Relaxed structures from a DFT study of CH2 adsorbed on Ru(0001) precovered with 1.9 (MeCp) per nm²

They can include metastable forms and reference structures, such as a clean host or a free molecule. Learned potentials proposed many of the starting structures, and made any amorphous part.

A slab (C19H23Ru100), relaxed in rev-vdW-DF2 with the first 50 atoms held:
142
Lattice="13.5531 0 0 -6.7765 11.7373 0 0 0 22.5" pbc="T T F"
Ru 0 1.565 6
Ru 2.711 1.565 6
Ru 5.421 1.565 6
Ru 8.132 1.565 6
Ru 10.842 1.565 6
Ru -1.355 3.912 6
Ru 1.355 3.912 6
Ru 4.066 3.912 6
Ru 6.777 3.912 6
Ru 9.487 3.912 6
Ru -2.711 6.26 6
Ru 0 6.26 6
Ru 2.711 6.26 6
Ru 5.421 6.26 6
Ru 8.132 6.26 6
Ru -4.066 8.607 6
Ru -1.355 8.607 6
Ru 1.355 8.607 6
Ru 4.066 8.607 6
Ru 6.776 8.607 6
Ru -5.421 10.955 6
Ru -2.711 10.955 6
Ru 0 10.955 6
Ru 2.711 10.955 6
Ru 5.421 10.955 6
Ru 1.355 0.782 8.138
Ru 4.066 0.782 8.138
Ru 6.777 0.782 8.138
Ru 9.487 0.782 8.138
Ru 12.198 0.782 8.138
Ru 0 3.13 8.138
Ru 2.711 3.13 8.138
Ru 5.421 3.13 8.138
Ru 8.132 3.13 8.138
Ru 10.843 3.13 8.138
Ru -1.355 5.477 8.138
Ru 1.355 5.477 8.138
Ru 4.066 5.477 8.138
Ru 6.777 5.477 8.138
Ru 9.487 5.477 8.138
Ru -2.711 7.825 8.138
Ru 0 7.825 8.138
Ru 2.711 7.825 8.138
Ru 5.421 7.825 8.138
Ru 8.132 7.825 8.138
Ru -4.066 10.172 8.138
Ru -1.355 10.172 8.138
Ru 1.355 10.172 8.138
Ru 4.066 10.172 8.138
Ru 6.777 10.172 8.138
Ru -0.003 1.566 10.282
Ru 2.709 1.56 10.288
Ru 5.42 1.56 10.282
Ru 8.132 1.569 10.276
Ru 10.844 1.566 10.26
Ru -1.361 3.909 10.265
Ru 1.35 3.917 10.287
Ru 4.062 3.916 10.263
Ru 6.768 3.915 10.29
Ru 9.479 3.925 10.265
Ru -2.718 6.26 10.283
Ru -0.002 6.26 10.275
Ru 2.707 6.254 10.259
Ru 5.425 6.26 10.283
Ru 8.146 6.268 10.257
Ru -4.07 8.607 10.282
Ru -1.352 8.621 10.283
Ru 1.356 8.604 10.268
Ru 4.068 8.606 10.28
Ru 6.785 8.606 10.283
Ru -5.432 10.957 10.251
Ru -2.712 10.951 10.26
Ru 0.005 10.959 10.256
Ru 2.714 10.961 10.269
Ru 5.423 10.959 10.274
Ru 1.329 0.785 12.327
Ru 4.066 0.799 12.348
Ru 6.796 0.788 12.331
Ru 0.027 3.123 12.322
Ru 2.69 3.109 12.321
Ru 5.441 3.136 12.326
Ru 8.087 3.111 12.336
Ru -1.384 5.487 12.329
Ru -2.675 7.807 12.32
Ru -0.029 7.814 12.322
Ru 5.425 7.866 12.337
Ru 6.777 10.135 12.332
Ru 1.358 10.168 12.312
Ru 4.089 10.167 12.314
Ru 9.485 0.759 12.362
Ru 12.203 0.786 12.438
Ru 10.847 3.158 12.388
Ru 1.349 5.478 12.437
Ru 4.06 5.45 12.369
Ru 6.783 5.458 12.367
Ru 9.531 5.475 12.406
Ru 2.701 7.846 12.354
Ru 8.113 7.884 12.412
Ru -4.077 10.163 12.421
Ru -1.341 10.162 12.405
C 8.202 6.319 13.76
H 7.203 5.72 14.118
C 9.803 2.244 14.435
C 3.822 6.862 14.419
C 4.05 0.525 14.479
C 11.35 0.482 14.538
C 9.908 0.793 14.481
C 12.08 1.718 14.53
C 11.122 2.851 14.522
C 2.124 5.245 14.548
C 3.59 5.433 14.495
C 1.507 6.543 14.511
C 2.555 7.585 14.489
C -3.404 9.975 14.534
C -1.924 10.013 14.52
C -3.872 11.336 14.478
C -1.534 11.403 14.451
H 8.897 2.78 14.744
H 4.77 7.327 14.721
H 6.214 0.032 14.799
H 8.584 6.56 14.768
H -4.857 11.645 14.84
H 0.509 6.745 14.906
H 9.166 0.182 15.001
H -0.472 1.826 14.952
H 1.658 4.37 15.003
H 4.287 4.758 14.993
H -3.967 9.168 15.004
H -1.319 9.248 15.009
H 1.503 9.402 15.03
H 4.964 11.29 14.953
H 3.124 2.369 15.125
H 4.907 2.405 15.116
H -1.217 4.552 15.096
H 10.586 4.819 15.244
H 3.276 9.507 15.161
C 4.029 1.772 15.327
C 2.413 8.84 15.312
C -2.171 4.071 15.371
H 4.038 1.517 16.405
H -2.118 3.79 16.441
H 2.348 8.599 16.391

A slab (C19H23Ru100), relaxed in rev-vdW-DF2 with the first 50 atoms held:
142
Lattice="13.5531 0 0 -6.7765 11.7373 0 0 0 22.5" pbc="T T F"
Ru 0 1.565 6
Ru 2.711 1.565 6
Ru 5.421 1.565 6
Ru 8.132 1.565 6
Ru 10.842 1.565 6
Ru -1.355 3.912 6
Ru 1.355 3.912 6
Ru 4.066 3.912 6
Ru 6.777 3.912 6
Ru 9.487 3.912 6
Ru -2.711 6.26 6
Ru 0 6.26 6
Ru 2.711 6.26 6
Ru 5.421 6.26 6
Ru 8.132 6.26 6
Ru -4.066 8.607 6
Ru -1.355 8.607 6
Ru 1.355 8.607 6
Ru 4.066 8.607 6
Ru 6.776 8.607 6
Ru -5.421 10.955 6
Ru -2.711 10.955 6
Ru 0 10.955 6
Ru 2.711 10.955 6
Ru 5.421 10.955 6
Ru 1.355 0.782 8.138
Ru 4.066 0.782 8.138
Ru 6.777 0.782 8.138
Ru 9.487 0.782 8.138
Ru 12.198 0.782 8.138
Ru 0 3.13 8.138
Ru 2.711 3.13 8.138
Ru 5.421 3.13 8.138
Ru 8.132 3.13 8.138
Ru 10.843 3.13 8.138
Ru -1.355 5.477 8.138
Ru 1.355 5.477 8.138
Ru 4.066 5.477 8.138
Ru 6.777 5.477 8.138
Ru 9.487 5.477 8.138
Ru -2.711 7.825 8.138
Ru 0 7.825 8.138
Ru 2.711 7.825 8.138
Ru 5.421 7.825 8.138
Ru 8.132 7.825 8.138
Ru -4.066 10.172 8.138
Ru -1.355 10.172 8.138
Ru 1.355 10.172 8.138
Ru 4.066 10.172 8.138
Ru 6.777 10.172 8.138
Ru 10.846 1.562 10.238
Ru 4.08 8.618 10.249
Ru 0.005 1.568 10.275
Ru 2.715 1.564 10.266
Ru 5.416 1.57 10.262
Ru 8.136 1.571 10.268
Ru -1.363 3.916 10.283
Ru 1.363 3.912 10.262
Ru 4.063 3.904 10.27
Ru 6.774 3.91 10.28
Ru 9.477 3.911 10.272
Ru -2.72 6.266 10.287
Ru -0.008 6.267 10.268
Ru 2.701 6.254 10.281
Ru 5.414 6.271 10.288
Ru 8.129 6.263 10.263
Ru -4.069 8.612 10.263
Ru -1.363 8.609 10.26
Ru 1.351 8.609 10.279
Ru 6.77 8.604 10.278
Ru -2.71 10.946 10.274
Ru 2.716 10.949 10.284
Ru 5.416 10.945 10.278
Ru -5.412 10.958 10.288
Ru 0.003 10.962 10.272
Ru 1.364 0.747 12.325
Ru 12.211 0.731 12.323
Ru 4.083 0.791 12.321
Ru 6.754 0.814 12.317
Ru 0.001 3.113 12.343
Ru 5.412 3.127 12.323
Ru -1.387 5.479 12.313
Ru 4.091 5.45 12.313
Ru 6.753 5.503 12.33
Ru 9.466 5.505 12.322
Ru 8.105 7.813 12.334
Ru -4.109 10.169 12.33
Ru 1.344 10.191 12.325
Ru 6.807 10.193 12.335
Ru 9.495 0.758 12.383
Ru 10.817 3.131 12.358
Ru 1.379 5.466 12.37
Ru -2.715 7.828 12.438
Ru -0.01 7.812 12.356
Ru 2.72 7.82 12.352
Ru 5.486 7.79 12.423
Ru -1.354 10.203 12.373
Ru 4.076 10.191 12.406
Ru 2.725 3.117 12.454
Ru 8.105 3.148 12.451
C 4.144 8.636 13.763
H 3.129 8.054 14.106
C 10.395 1.638 14.425
C 0.308 4.494 14.417
C -0.304 9.33 14.416
C 9.051 1.099 14.485
C 8.133 2.257 14.539
C 1.779 2.675 14.529
C 0.355 3.043 14.465
C 10.338 3.098 14.469
C 1.659 5.023 14.487
C -1.926 7.636 14.537
C -0.468 7.884 14.469
C -2.598 8.907 14.521
C -1.595 9.992 14.514
C 8.905 3.469 14.565
C 2.583 3.866 14.586
H 11.271 1.064 14.744
H -0.577 5.067 14.712
H 0.628 9.824 14.724
H 4.548 8.83 14.772
H 2.112 1.714 14.928
H 8.987 5.619 14.914
H -3.605 9.062 14.916
H 4.048 0.023 15.042
H 8.828 0.154 14.985
H 7.135 2.195 14.977
H -0.411 2.445 14.963
H 11.086 3.668 15.031
H 1.897 5.962 14.994
H -2.353 6.748 15.007
H 0.246 7.263 15.012
H 4.463 4.845 15.066
H 5.811 0.211 15.186
H 4.489 3.075 15.246
H 7.4 4.89 15.213
C 8.482 4.713 15.299
C -1.797 11.241 15.331
C 3.863 3.972 15.374
H 8.742 4.618 16.371
H -1.861 10.995 16.408
H 3.629 4.084 16.451

A slab (C19H23Ru100), relaxed in rev-vdW-DF2 with the first 50 atoms held:
142
Lattice="13.5531 0 0 -6.7765 11.7373 0 0 0 22.5" pbc="T T F"
Ru 0 1.565 6
Ru 2.711 1.565 6
Ru 5.421 1.565 6
Ru 8.132 1.565 6
Ru 10.842 1.565 6
Ru -1.355 3.912 6
Ru 1.355 3.912 6
Ru 4.066 3.912 6
Ru 6.777 3.912 6
Ru 9.487 3.912 6
Ru -2.711 6.26 6
Ru 0 6.26 6
Ru 2.711 6.26 6
Ru 5.421 6.26 6
Ru 8.132 6.26 6
Ru -4.066 8.607 6
Ru -1.355 8.607 6
Ru 1.355 8.607 6
Ru 4.066 8.607 6
Ru 6.776 8.607 6
Ru -5.421 10.955 6
Ru -2.711 10.955 6
Ru 0 10.955 6
Ru 2.711 10.955 6
Ru 5.421 10.955 6
Ru 1.355 0.782 8.138
Ru 4.066 0.782 8.138
Ru 6.777 0.782 8.138
Ru 9.487 0.782 8.138
Ru 12.198 0.782 8.138
Ru 0 3.13 8.138
Ru 2.711 3.13 8.138
Ru 5.421 3.13 8.138
Ru 8.132 3.13 8.138
Ru 10.843 3.13 8.138
Ru -1.355 5.477 8.138
Ru 1.355 5.477 8.138
Ru 4.066 5.477 8.138
Ru 6.777 5.477 8.138
Ru 9.487 5.477 8.138
Ru -2.711 7.825 8.138
Ru 0 7.825 8.138
Ru 2.711 7.825 8.138
Ru 5.421 7.825 8.138
Ru 8.132 7.825 8.138
Ru -4.066 10.172 8.138
Ru -1.355 10.172 8.138
Ru 1.355 10.172 8.138
Ru 4.066 10.172 8.138
Ru 6.777 10.172 8.138
Ru -0.004 1.566 10.282
Ru 2.71 1.56 10.288
Ru 5.421 1.561 10.282
Ru 8.132 1.569 10.276
Ru 10.844 1.567 10.261
Ru -1.361 3.909 10.265
Ru 1.35 3.917 10.287
Ru 4.062 3.916 10.263
Ru 6.769 3.915 10.29
Ru 9.48 3.926 10.265
Ru -2.718 6.26 10.283
Ru -0.002 6.26 10.275
Ru 2.707 6.254 10.259
Ru 5.425 6.26 10.283
Ru 8.146 6.269 10.257
Ru -4.071 8.607 10.282
Ru -1.352 8.621 10.283
Ru 1.356 8.603 10.268
Ru 4.068 8.606 10.28
Ru 6.786 8.607 10.283
Ru -5.432 10.957 10.251
Ru -2.712 10.951 10.26
Ru 0.005 10.959 10.256
Ru 2.714 10.96 10.268
Ru 5.423 10.959 10.273
Ru 1.328 0.785 12.326
Ru 4.066 0.799 12.348
Ru 6.797 0.79 12.332
Ru 0.027 3.124 12.321
Ru 2.69 3.109 12.321
Ru 5.441 3.137 12.326
Ru 8.089 3.113 12.335
Ru -1.384 5.487 12.329
Ru -2.676 7.807 12.32
Ru -0.03 7.814 12.321
Ru 5.424 7.867 12.337
Ru 6.778 10.135 12.332
Ru 1.359 10.168 12.312
Ru 4.09 10.167 12.314
Ru 9.484 0.759 12.358
Ru 12.203 0.787 12.438
Ru 10.845 3.157 12.395
Ru 1.349 5.478 12.437
Ru 4.06 5.45 12.367
Ru 6.783 5.459 12.368
Ru 9.531 5.476 12.406
Ru 2.702 7.847 12.355
Ru 8.112 7.884 12.412
Ru -4.077 10.163 12.424
Ru -1.341 10.161 12.401
C 8.203 6.319 13.76
H 7.203 5.722 14.119
C 9.825 2.281 14.441
C 3.813 6.878 14.42
C -1.539 11.421 14.446
C 4.034 0.526 14.48
C 11.324 0.478 14.533
C 9.891 0.825 14.476
C 12.088 1.693 14.534
C 11.158 2.851 14.532
C 2.124 5.253 14.547
C 3.589 5.448 14.494
C 1.501 6.548 14.511
C 2.544 7.595 14.491
C -3.388 9.967 14.536
C -1.909 10.025 14.517
C -3.876 11.321 14.484
H 4.76 7.347 14.72
H 6.206 0.065 14.788
H 8.933 2.837 14.754
H 8.586 6.559 14.768
H 0.501 6.745 14.906
H 4.915 11.273 14.941
H -4.863 11.616 14.85
H 9.136 0.235 15.001
H -0.464 1.772 14.962
H 1.662 4.377 15.003
H 4.288 4.777 14.994
H -3.938 9.151 15.003
H -1.292 9.271 15.009
H 1.487 9.415 15.013
H 3.091 2.363 15.121
H 4.873 2.414 15.118
H -1.135 4.526 15.082
H 10.676 4.835 15.245
H 3.259 9.519 15.161
C 3.999 1.773 15.327
C 2.394 8.854 15.307
C -2.098 4.07 15.37
H 4.007 1.519 16.405
H -2.042 3.794 16.44
H 2.317 8.617 16.386

A slab (C19H23Ru100), relaxed in rev-vdW-DF2 with the first 50 atoms held:
142
Lattice="13.5531 0 0 -6.7765 11.7373 0 0 0 22.5" pbc="T T F"
Ru 0 1.565 6
Ru 2.711 1.565 6
Ru 5.421 1.565 6
Ru 8.132 1.565 6
Ru 10.842 1.565 6
Ru -1.355 3.912 6
Ru 1.355 3.912 6
Ru 4.066 3.912 6
Ru 6.777 3.912 6
Ru 9.487 3.912 6
Ru -2.711 6.26 6
Ru 0 6.26 6
Ru 2.711 6.26 6
Ru 5.421 6.26 6
Ru 8.132 6.26 6
Ru -4.066 8.607 6
Ru -1.355 8.607 6
Ru 1.355 8.607 6
Ru 4.066 8.607 6
Ru 6.776 8.607 6
Ru -5.421 10.955 6
Ru -2.711 10.955 6
Ru 0 10.955 6
Ru 2.711 10.955 6
Ru 5.421 10.955 6
Ru 1.355 0.782 8.138
Ru 4.066 0.782 8.138
Ru 6.777 0.782 8.138
Ru 9.487 0.782 8.138
Ru 12.198 0.782 8.138
Ru 0 3.13 8.138
Ru 2.711 3.13 8.138
Ru 5.421 3.13 8.138
Ru 8.132 3.13 8.138
Ru 10.843 3.13 8.138
Ru -1.355 5.477 8.138
Ru 1.355 5.477 8.138
Ru 4.066 5.477 8.138
Ru 6.777 5.477 8.138
Ru 9.487 5.477 8.138
Ru -2.711 7.825 8.138
Ru 0 7.825 8.138
Ru 2.711 7.825 8.138
Ru 5.421 7.825 8.138
Ru 8.132 7.825 8.138
Ru -4.066 10.172 8.138
Ru -1.355 10.172 8.138
Ru 1.355 10.172 8.138
Ru 4.066 10.172 8.138
Ru 6.777 10.172 8.138
Ru -0.003 1.566 10.281
Ru 2.711 1.559 10.288
Ru 5.421 1.561 10.281
Ru 8.132 1.569 10.276
Ru 10.844 1.566 10.26
Ru -1.36 3.909 10.265
Ru 1.351 3.918 10.287
Ru 4.062 3.916 10.263
Ru 6.768 3.915 10.29
Ru 9.479 3.925 10.265
Ru -2.718 6.26 10.283
Ru -0.003 6.26 10.275
Ru 2.707 6.254 10.259
Ru 5.425 6.26 10.282
Ru 8.146 6.269 10.257
Ru -4.071 8.606 10.281
Ru -1.352 8.621 10.284
Ru 1.356 8.604 10.267
Ru 4.068 8.606 10.28
Ru 6.786 8.606 10.283
Ru -5.431 10.956 10.251
Ru -2.712 10.951 10.26
Ru 0.005 10.959 10.256
Ru 2.714 10.961 10.269
Ru 5.423 10.959 10.274
Ru 1.329 0.784 12.326
Ru 4.065 0.798 12.349
Ru 6.796 0.79 12.333
Ru 0.027 3.124 12.322
Ru 2.69 3.108 12.321
Ru 5.441 3.137 12.326
Ru 8.087 3.11 12.336
Ru -1.384 5.487 12.329
Ru -2.677 7.806 12.32
Ru -0.03 7.814 12.322
Ru 5.424 7.865 12.337
Ru 6.778 10.135 12.332
Ru 1.359 10.169 12.312
Ru 4.09 10.167 12.314
Ru 9.485 0.758 12.363
Ru 12.204 0.786 12.439
Ru 10.847 3.158 12.387
Ru 1.349 5.478 12.436
Ru 4.06 5.451 12.371
Ru 6.783 5.458 12.367
Ru 9.53 5.475 12.406
Ru 2.701 7.846 12.352
Ru 8.112 7.884 12.413
Ru -4.077 10.164 12.427
Ru -1.341 10.16 12.397
C 8.202 6.318 13.76
H 7.203 5.719 14.118
C 9.801 2.241 14.433
C 3.828 6.852 14.42
C -1.548 11.436 14.441
C 4.013 0.521 14.481
C 11.353 0.484 14.539
C 9.91 0.791 14.482
C 12.079 1.722 14.529
C 11.119 2.853 14.521
C 2.113 5.253 14.548
C 3.581 5.427 14.498
C 1.511 6.558 14.507
C 2.568 7.59 14.486
C -3.372 9.953 14.537
C -1.894 10.034 14.513
C -3.883 11.297 14.489
H 8.893 2.775 14.742
H 4.781 7.308 14.722
H 6.193 0.095 14.779
H 8.583 6.559 14.769
H 0.513 6.771 14.899
H -4.873 11.575 14.862
H 9.169 0.179 15.001
H -0.472 1.834 14.951
H 1.638 4.386 15.007
H 4.271 4.744 14.994
H -3.907 9.124 15.001
H -1.264 9.292 15.008
H 1.533 9.415 15.03
H 4.97 11.294 14.956
H 3.051 2.352 15.113
H 4.833 2.414 15.125
H -1.224 4.555 15.098
H 10.578 4.82 15.242
H 3.308 9.504 15.156
C 3.962 1.768 15.328
C 2.439 8.845 15.31
C -2.179 4.072 15.371
H 3.962 1.515 16.406
H -2.127 3.792 16.441
H 2.375 8.605 16.389
